Calculated properties

tetragonal Ag3In (space group I4/mmm, No. 139) | r2SCAN meta-GGA | lattice parameter a: 4.196 Å | c lattice constant: 8.330 Å
rhombohedral CdInPSe (space group R3m, No. 160), (11-20) surface, 8.4 Å film | HSE06 hybrid DFT | CBM depth below vacuum: 3.90 eV
tetragonal Cl4Cs2I2Pd (space group I4/mmm, No. 139), (100) surface, 12.1 Å film | GGA-PBEsol | CBM depth below vacuum: 5.63 eV
orthorhombic Mo2TaW (space group Immm, No. 71), (010) surface, 11.2 Å film | HSE06 hybrid DFT (remark: doubtful: it includes the strain energy of another functional's geometry) | E_surf: 3.30 J/m2
monoclinic Au5Ta (space group C2/m, No. 12) | GGA-PBEsol | density of states within about 0.2 eV of the Fermi energy: 0.463 states/eV per atom | shear modulus (VRH average): 37.80 GPa | Young's modulus (Voigt–Reuss–Hill average): 105.9 GPa | polycrystalline Poisson's ratio ν (Hill average): 0.401 | isotropic aggregate VP: 3.479 km s⁻¹ | polycrystalline shear wave velocity: 1.416 km s⁻¹
cubic AlFeRuTi (space group F-43m, No. 216), (110) surface, 8.4 Å film | GGA-PBEsol | magnetic moment: 0.24 μB per atom
orthorhombic Hg3Te5Zn2 (space group F222, No. 22) | r2SCAN meta-GGA | lattice parameter a: 6.364 Å | b lattice parameter: 6.365 Å | c lattice constant: 32.15 Å
monoclinic CSi6Sn (space group Cm, No. 8), (010) surface, 5.5 Å film | rev-vdW-DF2 (remark: doubtful: it includes the strain energy of another functional's geometry) | E_surf: 1.16 J/m2
tetragonal Hg2Nb3 (space group I4/mmm, No. 139) | GGA-PBEsol | Debye temperature from elastic constants: 249.9 K
L12 Rh3V, point defect Y_{V}, 1 in 8 | HSE06 hybrid DFT | density of states within about 0.4 eV of the Fermi energy: 0.451 states/eV per atom
monoclinic BGa4In2P7 (space group Cm, No. 8) | r2SCANh | calculated largest eigenvalue gap in the neighborhood of the Fermi level: 1.480 eV | calculated HOMO-LUMO gap: 1.480 eV
tetragonal As2In5PSb2 (space group I-4m2, No. 119) | HSE06 hybrid DFT | calculated minimum direct energy gap: 0.291 eV